DFT results

Calculations on BAl₃P₃As (space group Pmm2) with DFT-r2SCAN yield an atomic volume of 18.7 A^3/atom.

Calculations on LuCu₂GaS₄ (space group I4̄) with DFT-HSE06 yield an atomic volume of 20.9 A^3/atom.